{"compound": "WPd2Pt", "space_group": "Fmmm", "method": "HSE06", "remark": "doubtful: it includes the strain energy of another functional's geometry", "energy of mixing ΔE_mix (reference states: WPd₃ and WPt₃, both in space group I4/mmm) [meV atom⁻¹]": -22.46}